First-principles data

NdAsO4 (space group I41/a), (001) surface, 5.7 Å film; N12-SX; calculated Eg 4.7 eV
BaMgPt2Al (space group I-4m2), (100) surface, 6.4 Å film; HSE; calculated Eg 0.0 eV
Pd7In3 (space group C2/m); HSE; calculated Eg 0.0 eV
Rh5Cu (space group C2/m), (010) surface, 7.5 Å film; HSE; calculated Eg 0.0 eV